DFT results

| Compound | Case | Functional | Remark | Result |
|---|---|---|---|---|
| (001)-oriented polar orthorhombic Hf₀.₅Zr₀.₅O₂ (space group Pca2_1) between short-circuited (110)-oriented tungsten electrodes | 8 cation planes thick, ordered alloy, bcc W strained to fit the film, abrupt single-domain model, polarization counted from cubic fluorite, with 1/2 O removed and 1/2 N added for each outermost cation at its top interface, at the bottom electrode | TASK on r2SCAN+rVV10 geometries | the same calculation in r2SCAN+rVV10 missed its lab check; includes any change in the interface's bonding | change in the electron barrier on polarization switching (pointing away from the electrode minus toward it) -0.62 eV |
| (001)-oriented polar orthorhombic ZrO₂ (space group Pca2_1) between short-circuited (110)-oriented molybdenum electrodes | 8 cation planes thick, bcc Mo strained to fit the film, abrupt single-domain model, polarization counted from cubic fluorite, with 1/2 O removed and 1/2 N added for each outermost cation at its top interface, at the top electrode | RPBE on r2SCAN+rVV10 geometries | the same calculation in r2SCAN+rVV10 missed its lab check; includes any change in the interface's bonding | change in the electron barrier on polarization switching (pointing away from the electrode minus toward it) 0.58 eV |
| (0001)-oriented wurtzite Al₀.₆₇Sc₀.₃₃N between shorted (111)-oriented platinum electrodes | 8 cation planes thick, ordered alloy with zigzag chains of the rarer cation, fcc Pt strained to fit the film, abrupt single-domain model, with Al in place of the metal of the electrode's first plane at its top interface, at the bottom electrode | PBEsol on r2SCAN+rVV10 geometries | the same calculation in r2SCAN+rVV10 missed its lab check; an electrode reconstructed; includes any change in the interface's bonding | change in the electron barrier on polarization switching (pointing away from the electrode minus toward it) -0.39 eV |
| polar Pca2_1 Hf₀.₅Zr₀.₅O₂(001) slab between the Ti faces of two TiN(111) electrodes shorted together | 8 cation planes thick, ordered alloy, rock-salt TiN strained to fit the film, abrupt single-domain model, polarization counted from cubic fluorite, with 1/2 O added and 1/2 H added for each outermost cation at its top interface, at the top electrode | r2SCAN+rVV10 | this method missed its lab check; includes any change in the interface's bonding | change in the electron barrier on polarization switching (pointing away from the electrode minus toward it) -0.24 eV; effective screening length -0.020 Å |
| capacitor stack at 0 V (film: wurtzite Zn₀.₆₇Mg₀.₃₃O (0001), both electrodes: Zr-terminated ZrB₂ (0001)) | thickness 8 cation planes, zigzag-chain ordered alloy (minority cation), AlB₂-type ZrB₂ electrodes strained to the film's lattice, monodomain | r2SCAN+rVV10 | this method missed its lab check; an interface reacted; sensitive to the k-mesh; carriers spilled into the film in r2SCAN+rVV10, so barriers and fields reflect a pinned band edge, not the interface; includes any change in the interface's bonding | change in the electron barrier on polarization switching (pointing away from the electrode minus toward it) -0.98 eV; effective screening length -0.050 Å |
| a shorted capacitor of polar (Pca21) HfO2 (001) between Cr(110) electrodes | 8 cation planes thick, bcc Cr strained to fit the film, abrupt single-domain model, polarization counted from cubic fluorite | RPBE on r2SCAN+rVV10 geometries | the same calculation in r2SCAN+rVV10 missed its lab check; the electrode is strained by up to 5.4%; sensitive to spin; includes any change in the interface's bonding | change in the electron barrier on polarization switching (pointing away from the electrode minus toward it) -0.16 eV |
| a shorted capacitor of tetragonal (P4mm) PbZr0.5Ti0.5O3 (001) between Cu(001) electrodes | 16 cation planes thick, ending in (Zr,Ti)O2 below and PbO above, ordered alloy, fcc Cu strained to fit the film, single domain, at the bottom electrode | RPBE on r2SCAN+rVV10 geometries | the same calculation in r2SCAN+rVV10 missed its lab check; an interface reacted; a band edge may be pinned at the Fermi level; includes any change in the interface's bonding | change in the electron barrier on polarization switching (pointing away from the electrode minus toward it) 1.02 eV |
| a shorted capacitor of polar (Pca21) ZrO2 (001) between Ti-ended TiB2(0001) electrodes | 8 cation planes thick, AlB2-type TiB2 strained to fit the film, abrupt single-domain model, polarization counted from cubic fluorite | PBEsol on r2SCAN+rVV10 geometries | the same calculation in r2SCAN+rVV10 missed its lab check; includes any change in the interface's bonding | change in the electron barrier on polarization switching (pointing away from the electrode minus toward it) 0.32 eV |
| (001)-oriented polar orthorhombic Hf₀.₅Zr₀.₅O₂ (space group Pca2_1) between short-circuited (110)-oriented aluminum electrodes | thickness = 8 cation planes, ordered alloy configuration, misfit strain applied to the fcc Al electrodes, abrupt interfaces and a single domain assumed, polarization w.r.t. nonpolar cubic fluorite | TASK on r2SCAN+rVV10 geometries | the same calculation in r2SCAN+rVV10 missed its lab check; the electrode is strained by up to 6.9%; an electrode reconstructed; includes any change in the interface's bonding | change in the electron barrier on polarization switching (pointing away from the electrode minus toward it) -0.44 eV |
| wurtzite Al₀.₆₇Sc₀.₃₃N (0001) film on a Pt(111) bottom contact and under a W(110) top contact, electrodes shorted | 8 cation planes thick, ordered alloy with zigzag chains of the rarer cation, fcc Pt and bcc W strained to fit the film, abrupt single-domain model, at the bottom electrode | PBEsol with a finer k-mesh on r2SCAN+rVV10 geometries | the same calculation in r2SCAN+rVV10 missed its lab check; an electrode reconstructed; includes any change in the interface's bonding | change in the electron barrier on polarization switching (pointing away from the electrode minus toward it) -0.38 eV |
| short-circuited MIM structure (insulator: wurtzite Al₀.₈₆B₀.₁₄N(0001), electrodes: WSi₂(110)) | 8 cation planes thick, ordered alloy with zigzag chains of the rarer cation, tetragonal WSi2 strained to fit the film, single domain | PBEsol on r2SCAN+rVV10 geometries | the same calculation in r2SCAN+rVV10 missed its lab check; an interface reacted; includes any change in the interface's bonding | change in the electron barrier on polarization switching (pointing away from the electrode minus toward it) 0.45 eV |
| (111)-oriented polar orthorhombic HfO₂ (space group Pca2_1) between short-circuited (0001)-oriented ruthenium electrodes | 6 cation planes thick, hcp Ru strained to fit the film, abrupt single-domain model, polarization counted from cubic fluorite, with 1/2 O removed and 1/2 F added for each outermost cation at its top interface, at the bottom electrode | PBEsol with a finer k-mesh on r2SCAN+rVV10 geometries | the same calculation in r2SCAN+rVV10 missed its lab check; includes any change in the interface's bonding | change in the electron barrier on polarization switching (pointing away from the electrode minus toward it) -0.24 eV |
| wurtzite Al₀.₆₇Sc₀.₃₃N (0001) film on a W(110) bottom contact and under an Al(111) top contact, electrodes shorted | 8 cation planes thick, ordered alloy with zigzag chains of the rarer cation, bcc W and fcc Al strained to fit the film, abrupt single-domain model, at the top electrode | r2SCAN+rVV10 | this method missed its lab check; an electrode reconstructed; includes any change in the interface's bonding | change in the electron barrier on polarization switching (pointing away from the electrode minus toward it) -0.13 eV; effective screening length -0.005 Å |
| FE Hf₀.₅Zr₀.₅O₂(001) (Pca2_1) between Si-terminated CoSi₂(001) plates with no voltage across them | 8 cation planes thick, ordered alloy, fluorite-type CoSi2 strained to fit the film, abrupt single-domain model, polarization counted from cubic fluorite, with 1/2 O added and 1/2 H added for each outermost cation at its top interface, at the top electrode | LDA on r2SCAN+rVV10 geometries | the same calculation in r2SCAN+rVV10 missed its lab check; the electrode is strained by up to 5.1%; an electrode reconstructed; electrons in the film probably pin an interface's barrier; includes any change in the interface's bonding | change in the electron barrier on polarization switching (pointing away from the electrode minus toward it) 1.65 eV |
| (001)-oriented polar orthorhombic Hf₀.₅Zr₀.₅O₂ (space group Pca2_1) between short-circuited (110)-oriented molybdenum electrodes | 8 cation planes thick, ordered alloy, bcc Mo strained to fit the film, abrupt single-domain model, polarization counted from cubic fluorite, with 1/2 O removed and 1/2 N added for each outermost cation at its top interface, at the bottom electrode | LDA on r2SCAN+rVV10 geometries | the same calculation in r2SCAN+rVV10 missed its lab check; includes any change in the interface's bonding | change in the electron barrier on polarization switching (pointing away from the electrode minus toward it) 0.03 eV |
| a shorted capacitor of wurtzite Al0.86Sc0.14N (0001) between N-ended WN(0001) electrodes | 8 cation planes thick, ordered alloy with zigzag chains of the rarer cation, NiAs-type WN strained to fit the film, abrupt single-domain model | spin-polarized r2SCAN+rVV10 on geometries relaxed without spin | the same calculation in r2SCAN+rVV10 missed its lab check; an electrode reconstructed; includes any change in the interface's bonding | change in the electron barrier on polarization switching (pointing away from the electrode minus toward it) -0.27 eV |